First-principles data

- Ca2Ir4ZnP3 (P-4m2), V_Ir× center (site 3 of 3), 30-atom simulation cell: GGA-PBEsol density of states within about 0.4 eV of the Fermi level 0.364 states/eV per atom
- TaPd2 (Immm), Pt_Pd center, 1 of 18 replaced: GGA-PBEsol density of states within about 0.4 eV of the Fermi level 0.580 states/eV per atom
- As8Se3 (R-3m): rev-vdW-DF2 density of states within about 0.4 eV of the Fermi level 0.115 states/eV per atom
- Ba2AgZn3In4 (P-4m2): AM05 density of states within about 0.4 eV of the Fermi level 0.524 states/eV per atom
- Na4TcO5 (I4), V_O× center (5-fold site), 30-atom simulation cell: HSE06 density of states within about 0.4 eV of the Fermi level 0.348 states/eV per atom
- PdAl5 (I4/mcm), Ga substituting for Al (9-fold site), 1 in 40: HSE06 density of states within about 0.4 eV of the Fermi level 0.216 states/eV per atom
- TaVAl6 (P4/mmm), Hf substituting for Ta, 1 in 4: GGA-PBEsol density of states within about 0.4 eV of the Fermi level 0.277 states/eV per atom
- Ti4Ru2Ir (P-1): r²SCAN density of states within about 0.4 eV of the Fermi level 0.599 states/eV per atom, energy of mixing from Ti4Ir3 and Ti4Ru3 in the R-3 structure -40.72 meV/atom
- ZrIr2 (I41/amd): vdW-DF3-opt2 density of states within about 0.4 eV of the Fermi level 0.614 states/eV per atom
- V3NiIr2 (C2/m): GGA-PBEsol density of states within about 0.4 eV of the Fermi level 0.925 states/eV per atom, energy of mixing from VIr and VNi in the P4/mmm structure -28.21 meV/atom
- NiAl (I41/amd): r2SCAN+rVV10+SOC density of states within about 0.4 eV of the Fermi level 0.261 states/eV per atom
- Y3ScIn4 (P4/mmm), In_Y× center (8-fold site), 32-atom simulation cell: HSE06 density of states within about 0.4 eV of the Fermi level 0.484 states/eV per atom
- ordered TiW0.5Mo0.5S4 (Imm2): rVV10 (remark: doubtful: the average over energy may be far from the value at the Fermi level itself, and can even change the other way) density of states within about 0.4 eV of the Fermi level 0.315 states/eV per atom
- Ge10Si5C (Pm), V_Ge× center (site 6 of 10), 64-atom simulation cell: r²SCAN density of states within about 0.4 eV of the Fermi level 0.116 states/eV per atom
- AlB2-type MnB2, Sn_Mn center, 1 of 8 replaced: AM05 density of states within about 0.4 eV of the Fermi level 0.422 states/eV per atom, spin polarisation near the Fermi level -6.88 %, net spin moment of the cell 2.655 μB, largest spin moment on one atom 2.734 μB
- MgLa2Au3Ga4 (P-4m2), neutral C interstitial, 30-atom cell: HSE06 density of states within about 0.4 eV of the Fermi level 0.348 states/eV per atom
- Ca5SbP2 (Fmmm), Te_P center, 1 of 8 replaced: MVS density of states within about 0.4 eV of the Fermi level 0.272 states/eV per atom
- Pd3Au4Cu (C2/m), V_Cu× center, 32-atom simulation cell: r²SCAN (remark: doubtful: the average over energy may be far from the value at the Fermi level itself, and can even change the other way) density of states within about 0.4 eV of the Fermi level 0.523 states/eV per atom
- AgInSe2 (P3m1), P_Se center (next to 3 Ag and 1 In), 1 of 18 replaced: r²SCAN density of states within about 0.4 eV of the Fermi level 0.179 states/eV per atom
- MgGdIn (P-62m), Ar_i× center, 27-atom simulation cell: GGA-PBEsol (remark: doubtful: the average over energy may be far from the value at the Fermi level itself, and can even change the other way) density of states within about 0.4 eV of the Fermi level 1.375 states/eV per atom, spin polarisation near the Fermi level -63.20 %
- Ca3YHf2As6 (C2/m), V_Hf× center, 36-atom simulation cell: rMS-RPBEl density of states within about 0.4 eV of the Fermi level 0.444 states/eV per atom
- ordered SnS1.25Se0.25Te0.5 (Pm), Sb_S center (site 3 of 5), 1 of 10 replaced: rev-vdW-DF2 density of states within about 0.4 eV of the Fermi level 0.275 states/eV per atom
- TaWMoCo9 (R3m), Nb_Ta center, 1 of 4 replaced: LDA density of states within about 0.4 eV of the Fermi level 0.953 states/eV per atom
- HfPdNiAl (P-6m2), Ni_Hf× center (14-fold site), 32-atom simulation cell: GGA-PBEsol density of states within about 0.4 eV of the Fermi level 0.577 states/eV per atom
- SrYMg4Pt2 (Pm): LDA (VWN) density of states within about 0.4 eV of the Fermi level 0.559 states/eV per atom
- Rh2CoAl3 (P4/mmm), V_Al× center (14-fold site), 24-atom simulation cell: GGA-PBEsol density of states within about 0.4 eV of the Fermi level 0.309 states/eV per atom, net spin moment of the cell 0.003 μB, largest spin moment on one atom 0.000 μB
- RuZnSn4 (I4/mcm), Zn_Ru× center, 24-atom simulation cell: r²SCAN density of states within about 0.4 eV of the Fermi level 0.399 states/eV per atom
- Y4ScAs5 (I4/m), Ca substituting for Sc, 1 in 4: LDA density of states within about 0.4 eV of the Fermi level 0.165 states/eV per atom
- ZrRhAu (I4mm): HSE03 density of states within about 0.4 eV of the Fermi level 0.452 states/eV per atom
- NiAs-type ScTe, B_Te center, dopant: B, 12.5%: HISS density of states within about 0.4 eV of the Fermi level 0.379 states/eV per atom
- Ta8ScV15 (R-3m): SCAN+rVV10 density of states within about 0.4 eV of the Fermi level 1.278 states/eV per atom
- Ir3S8 (R-3): GGA-PBEsol density of states within about 0.4 eV of the Fermi level 0.270 states/eV per atom